AlMn3Ta2 (P4/mmm); PBEsol; magnetic moment per atom 0.28 μB/atom
CuGa2Te4 (P-42m); r2SCAN; electronic DOS in a window of about ±0.2 eV centered on the Fermi energy 0.495 states/eV per atom; G_H 16.96 GPa; VRH-averaged elastic modulus E 44.32 GPa; ΔE relative to Fmm2 3.43 meV per atom; Poisson's ratio (Voigt–Reuss–Hill average) 0.306; polycrystalline longitudinal sound velocity 3.256 km/s
Hg2Mg4S5Se (P3m1); HSEsol; calculated minimum direct band gap 1.152 eV
BiCu2F4S2Sb (Amm2); LDA (remark: doubtful: it includes the strain energy of another functional's geometry); formation energy from the elements -1.38 eV/atom
AgGe2Te3 (C2/c), +2% biaxial strain in the (010) plane, other dimensions held; PBEsol; electronic DOS in a window of about ±0.4 eV centered on the Fermi energy 0.452 states/eV per atom; ΔE vs. the undeformed cell 8.135 meV per atom; mean in-plane stress (negative in compression) 2.581 GPa
Cs2O4PTl (Imm2); HSE06; calculated minimum direct band gap 4.909 eV; median optical transition energy E_med 11.91 eV
MgPd2Ag (P4/mmm); HSE06; minimum optical phonon frequency ω_min at the Γ point (imaginary modes negative) 92.56 1/cm
Ir2Ti (I41/amd), lattice parameters set to TiCo2 values; LDA; electronic DOS in a window of about ±0.4 eV centered on the Fermi energy 0.477 states/eV per atom
CdF6K2Zn (P4/mmm), at a pressure of 3 GPa; LDA; atomic volume 13.8 A^3/atom
CoMo4Ti (C2/m), lattice parameters set to TiMo4Al values; r2SCAN; electronic DOS in a window of about ±0.2 eV centered on the Fermi energy 0.803 states/eV per atom; spin polarisation in the vicinity of the Fermi level 17.49 %; maximum local spin moment 1.845 μB
CdPb4S3Se2 (R3m), +0.75% (11-20) biaxial strain; SevenNet-l3i5 (machine-learned potential); atomic volume 27.1 A^3/atom
NaMnAs (P4/nmm); rev-vdW-DF2 (remark: not the ground state); density ρ 4.781 g/cm³; mean nearest-neighbour distance 2.584 Å; lattice constant a 3.826 Å; c-axis length 7.253 Å; average Na-site bond length (12 nearest neighbors) 3.166 Å; vs experimental value: NaMnAs (Cu2Sb type, P4/nmm): density = 4.09 g/cm³ (measured density)
Pd3Sn (P63/mmc); PBEsol+DMFT; largest long-lived d-shell local moment in the paramagnetic state 0.008 μB; maximum equal-time d-shell moment 0.676 μB; quasiparticle mass renormalization 1.029
Ti2CoPt2Si4 (P-3m1); MACE-MPA-0 (machine-learned potential); formation energy from the elements -0.62 eV/atom
AsLaPd6 (P4/mmm); OFR2; formation energy from the elements -0.45 eV/atom
MgSb4Sr4Zn (Cm), +1.5% (001) biaxial strain; r2SCAN; d_max from Sb to its first coordination shell 3.495 Å; relative change in the (001) interplanar spacing -1.868 %
CuSr (R-3m), -0.75% (0001) biaxial strain; r2SCAN; lattice constant a 4.261 Å; c-axis length 23.55 Å; density ρ 4.067 g/cm³; mean nearest-neighbour distance 2.823 Å; d_min(Sr–first shell) 3.185 Å; d_max from Sr to its first coordination shell 3.190 Å
BaCl8SrZn2 (I-4); DD-r2SCANH; calculated minimum direct band gap 7.664 eV; median optical transition energy E_med 12.69 eV
CaCl6Mn (R-3); PBEsol; formation energy from the elements -1.42 eV/atom
MoS4Se2Sn2 (C2/m), -2% (001) biaxial strain; r2SCAN+rVV10; lattice constant a 19.09 Å; cell length b 3.523 Å; c-axis length 6.014 Å; density ρ 5.087 g/cm³; mean nearest-neighbour distance 2.522 Å; d_min(Se–first shell) 2.586 Å
Cl2GeSc2 (R-3m), lattice parameters set to Y2GeCl2 values; HSE06+D3(BJ); calculated bandgap energy 0.91 eV
AuHfNi4 (F-43m); PBEsol+DMFT; largest long-lived d-shell local moment in the paramagnetic state 0.103 μB; maximum equal-time d-shell moment 1.012 μB; quasiparticle mass renormalization 1.539
RbLiIrCl6 (P312); r2SCAN; magnetic moment per atom 0.11 μB/atom
HfO2 (Pbcn), uniaxial [001] strain of -1.5%; HSE06; lattice constant a 4.915 Å; cell length b 5.714 Å; c-axis length 5.128 Å; density ρ 9.708 g/cm³; mean nearest-neighbour distance 2.027 Å; d_min(Hf–first shell) 2.027 Å; vs experimental value: unstrained HfO2 (tetragonal, P42/nmc): density = 10 g/cm³
BiO2TeY (P21/m); PBEsol; atomic volume 20.8 A^3/atom
TeTl (I4/mcm), lattice parameters set to TlSe values; MACE-MPA-0 (machine-learned potential) (remark: without LO-TO splitting); highest-frequency Γ mode without LO–TO splitting 146 1/cm
PdIn2Br4Cl2 (I4/mmm), -1% uniaxial strain along [001]; PBEsol; ΔE vs. the undeformed cell 0.139 meV per atom; uniaxial stress (tension positive) -0.124 GPa
WMo2Se4Te2 (P3m1), +2.4% uniaxial strain along [11-20]; rev-vdW-DF2; electron effective mass m* 0.71 m_0
Pb2GeMgTe4 (Cmmm); PET-OMat-S (machine-learned potential); minimum optical phonon frequency ω_min at the Γ point (imaginary modes negative) -72.54 1/cm
C5H4N2O3S2 (P-1); HSE06+D3; electron effective mass m* 2.49 m_0
C17H22B10 (P-1), at a pressure of 1.5 GPa; AK13 (remark: doubtful); electron effective mass m* 6.07 m_0
Ca2ZnSb2 (C2/m), +1% biaxial strain in the (010) plane; PBEsol; atomic volume 26.6 A^3/atom